DFT results

r2SCAN on r2SCAN+rVV10 geometries run on β-Si3N4(0001) with 6.0 OH and 6.0 NH per nm², Zr atom (bonded to 4 Cl, and to O of the surface) of intact adsorbed ZrCl4, coverage 0.67 per nm² (remark: the surface is metastable, as it has a lower form; a bond of the surface opens) finished: Bader charge on Zr in the ground state = 2.45 e, atoms-in-molecules (AIM) charge on Zr with the core vacancy present and its charge counted = 2.40 e, number of electrons gained by the adsorbate on core-hole formation from Bader analysis, which overestimates the charge transfer = 0.28
r2SCAN meta-GGA run on tetragonal zirconium silicate (ZrSiO4) in I41/amd, No. 141, In interstitial, ground-state configuration along the migration path (remark: not checked against measurements) finished: lowest principal value of the force dipole tensor at defect charge q = +1, Fermi level at the top of the valence band (positive when it dilates the crystal) = 14.1 eV, intermediate principal component of the defect elastic dipole in charge state +1, Fermi energy at the valence-band maximum, positive for a defect that expands the host = 23.0 eV, largest eigenvalue of the defect force-dipole tensor at charge +1, with the Fermi level at the valence band edge (positive when the defect expands the lattice) = 36.9 eV
B3LYP-D4/C-PCM run on second TS in the Si-N bond-breaking reaction of the SiCN model cluster Si(CH3)2(NH2)-NHSiH3 with H2PO4⁻(aq), 3 further explicit waters, etchant at 1 mol/L, associative path; at this point: H transfer finished: Si(central)–N(leaving) bond length = 1.914 Å, magnitude of the imaginary vibrational frequency = 609 1/cm
collision-limit rate theory on r2SCAN-D4//ωB97X-D3(BJ) run on metathesis reaction HfH2I2 + AlH3 → HfH3I + AlH2I in the gas phase (remark: not checked against measurements; no saddle was found, and the real rate may be far lower; the pair may be trapped as a complex) finished: common logarithm of an upper bound on the second-order rate coefficient in cm³ molecule⁻¹ s⁻¹ at 100 °C in the infinite-pressure limit = -16.2, common logarithm of an upper bound on the second-order rate coefficient in cm³ molecule⁻¹ s⁻¹ at 200 °C in the infinite-pressure limit = -14.6, common logarithm of an upper bound on the second-order rate coefficient in cm³ molecule⁻¹ s⁻¹ at 300 °C in the infinite-pressure limit = -13.5, common logarithm of an upper bound on the second-order rate coefficient in cm³ molecule⁻¹ s⁻¹ at 400 °C in the infinite-pressure limit = -12.7
r2SCAN meta-GGA run on alpha-Al2O3 in R-3c, C on O's site next to a vacancy of O, net spin 1 μB at charge -1 and 0 μB at charge -2, in a metastable form at charge -2 (remark: such values missed their lab check) finished: photoluminescence linewidth at 0 K for recombination of a conduction-band electron with the defect in charge state -1 = 0.68 eV, emission FWHM at 0 K for hole capture in charge state -2 = 0.59 eV
r2SCAN meta-GGA run on H interstitial in amorphous Ga-Sn-O (Ga:Sn = 1:1), mean across sites (remark: a learned potential made the glass; probably too shallow; leaves out levels buried in the valence band, so may be too shallow) finished: filled Kohn-Sham defect level of H relative to the conduction band minimum (CBM) in the -1 charge state = -1.11 eV
harmonic transition-state theory on RPBE//rev-vdW-DF2 run on the reaction SiH2I2* → SiHI2* + H* on Si-terminated MnP-type RhSi(011) (axes b < a < c) precovered with 4.4 CH2CHCH2 per nm², 1.58 nm² cell (remark: the barrier may be too low, as DFT didn't follow the whole path) finished: log10 γ (reaction probability per gas-phase collision with the surface, no blocking by the layer, 300 °C) = -25.4
optB88-vdW//rev-vdW-DF2 run on surface reaction TiI4* → TiI3* + I* on the silicon-terminated (111) face of C54-phase TiSi2 at an initial N(CH3)2 coverage of 3.7 per nm², slab area 1.36 × 10⁻¹⁴ cm² per cell (remark: the same calculation in rev-vdW-DF2 missed its lab check on clean surfaces' barriers; the surface itself rearranges; the layer rearranges into a higher form than its reference, and a lower one may exist; it binds differently on the clean surface; the clean surface's value is doubtful) finished: coverage-induced shift of the transition-state energy from its clean-surface value, both relative to the gas phase = 1.87 eV
HSE06 hybrid DFT run on monoclinic ZrO2 in P21/c, C on O's site next to N on O's site, charge +2, spin 1/2, on the O site with 3 Zr at a mean 2.09 Å and the O site with 3 Zr at a mean 2.09 Å, about C1 symmetry, nucleus: Zr with 6 O at 2.04 to 2.29 Å and 1 C at 2.41 Å, 2.41 Å from the atom with the most spin finished: atomic spin population (Voronoi partitioning) = 0.052 electrons, local s-channel spin population (PAW-sphere projection) = 0.007 electrons, atomic p spin population ρ_p (PAW sphere) = 0.002 electrons, d-orbital spin population in the atom's PAW sphere = 0.035 electrons, f component of the site's PAW-sphere spin magnetisation = 0.001 electrons
HSE06 on r2SCAN geometries run on amorphous indium gallium zinc oxide with an atomic ratio of In:Ga:Zn = 1:4:1, O atom (bonded to 1 In and 2 Ga; 3.20 Å from the defect) at interstitial H (charge -1; as a hydroxyl; nearest metals Ga at 2.4 Å, Ga at 2.7 Å, In at 2.8 Å, In at 3.0 Å and Ga at 3.1 Å) (remark: such values missed their lab check; a learned potential made the glass; metals trap two of the electrons, and in HSE06 such forms are almost never as stable as charge +1) finished: NQCC C_Q for ¹⁷O = 5.25 MHz
DD-PBE0 on HSE06 geometries run on ferroelectric orthorhombic hafnium oxide, W atom occupying a Hf lattice site, charge -2, spin 1, about C1 symmetry, nucleus: W with 6 O at 2.09 to 2.32 Å and 1 Hf at 2.88 Å, part of the defect and with the most spin (remark: this charge is never the stable one; the electron may be partly the host's own) finished: atomic spin population (Voronoi partitioning) = 1.542 electrons
DD-r2SCAN run on wurtzite zinc oxide, Ir atom occupying a Zn lattice site, energetically preferred configuration in each charge state (remark: not checked against measurements) finished: lowest principal value of the force dipole tensor at defect charge q = +2, Fermi level at the top of the valence band (positive when it dilates the crystal) = 6.5 eV, intermediate principal component of the defect elastic dipole in charge state +2, Fermi energy at the valence-band maximum, positive for a defect that expands the host = 10.3 eV, largest eigenvalue of the defect force-dipole tensor at charge +2, with the Fermi level at the valence band edge (positive when the defect expands the lattice) = 16.0 eV